First-principles data

AgAuIn2Ni (P3m1), (11-20)-oriented surface, 6.6 Å film
functional: HISS
work function: 4.45 eV

Cu3Au-type InPt3, Mo_In, 1 in 8
functional: r2SCAN
substitution energy: 0.06 eV

RuSeTe (P213), (001)-oriented surface, 6.2 Å film
functional: MS0
electron affinity: 4.01 eV

Cr5W (C2/m)
functional: PBEsol
energy of formation: 0.06 eV/atom